Cu2ZnGeS3Se (#121), substitutionally disordered alloy / HSE06 / band gap to the lowest conduction band at (0.5, 0.5, 0) on the Brillouin zone boundary 1.62 eV
Ir3Sn7 (Im-3m), (110) surface, ending in Sn over Ir / r2SCAN / vacuum work function 4.53 eV
AlYO3 perovskite, V_O, 4c site (0.48, 0.25, 0.58) / HSE06 (remark: further charges may be stable) / ZPL (e⁻ capture at q = +2) 3.94 eV / relaxation energy for electron capture in charge state +2 1.27 eV / average vibrational quantum for electron capture by a centre of charge +2 64 meV / HR factor S, lower limit (e⁻ capture, charge state +2) 19.8 / classical barrier height E_b for radiationless electron capture at defect charge +2 1.40 eV / peak emission energy E_em for electron capture at charge +2 (if radiative) 2.67 eV
Ge5Si11 (#8), (001) slab, terminated by half a plane of Ge over Ge and Ge, from the bulk band edges / HSE06 / ionization potential (IP) 4.86 eV
tetragonal zircon BiVO4 (I41/amd), Sn on Bi's site / r²SCAN with HSE06 band edges / emission FWHM at 300 K for hole capture in charge state -1 0.56 eV
Ge4SeS3 (#2), Se_i / HSE06 (remark: further charges may be stable) / trap level E_t − E_v (2+/0) 0.26 eV / trap depth E_c − E_t (2+/0) 1.38 eV / trap level E_t − E_v (0/2-) 1.06 eV / trap depth E_c − E_t (0/2-) 0.58 eV
CoO2 (C2/m), (001) surface, ending in O over Co, from the bulk band edges / r²SCAN+U+rVV10 / electron affinity χ 7.17 eV
TiHf2Ba3O9 (#164), (10-10) slab, terminated by half a plane of O over BaTiO, from the bulk band edges / r2SCAN / ionization potential (IP) 6.07 eV
AgNiC2O6 (#15), (11-1) slab, terminated by 2 O over C, from the bulk band edges / r²SCAN+U / ionization potential (IP) 6.74 eV
ZrTiGe2Te2 (P4mm) / r²SCAN+rVV10 / formation energy -0.77 eV per atom
Pd2BaSb2 (#139), (001) slab, terminated by half a plane of Ba over Sb / r²SCAN+rVV10 / surface formation energy 0.89 J m-2
CuPt-ordered AlGaAs2, V_Al / r²SCAN with HSE06 band edges (remark: further charges may be stable) / number of unpaired electrons (q = +1) 0.00 / number of unpaired electrons (q = -1) 2 / number of unpaired electrons (q = -2) 1 / number of unpaired electrons (q = -3) 0.00
Al3SmPb2O8 (#224), H_i / r²SCAN with HSE06 band edges (remark: further charges may be stable; The perfect crystal gains by a distortion that a defect or a carrier set off in another calculation, so it is probably unstable at 0 K, and these numbers are for the undistorted form; 4f levels left out) / trap level E_t − E_v (+/-) 2.89 eV / trap depth E_c − E_t (+/-) 1.18 eV
MgCaSiO4 olivine, (010) slab, terminated by half a plane of Mg over O / r2SCAN / average surface energy 1.55 J m-2 / energy of filled surface states above the top of the valence band 0.63 eV / lowest empty surface level below the bottom of the conduction band 1.74 eV / directionally averaged mean tensile surface stress f 0.2 N/m
orthorhombic ZnSiN2, Si_Zn, defect formation energy minimized over growth conditions / r²SCAN with HSE06 band edges / charge-state +2 formation energy (E_F at the VB maximum) -3.44 eV / charge-state 0 formation energy (E_F at the VB maximum) 4.88 eV
ferroelectric LiNbO3 (R3c), Ga on Li's site, in the growth that favours it most / r²SCAN with HSE06 band edges (remark: further charges may be stable) / charge-state +2 formation energy (E_F at the VB maximum) -7.49 eV / charge-state +1 formation energy (E_F at the VB maximum) -3.06 eV